First-principles data

At the r2SCAN level, a Cl interstitial defect in zinc blende boron monophosphide (charge state +1) shows a d_NN(Cl–B) of 1.75 angstrom, a k_stretch(Cl–B) for the nearest B of 17.1 eV/Å², a d_NN(Cl–P) of 1.93 angstrom, a k_stretch(Cl–P) for the nearest P of 21.1 eV/Å², an interatomic distance r_Cl–B (2nd nearest B) of 2.37 angstrom and a k_stretch(Cl–B) for the 2nd closest B atom to Cl of 4.6 eV/Å².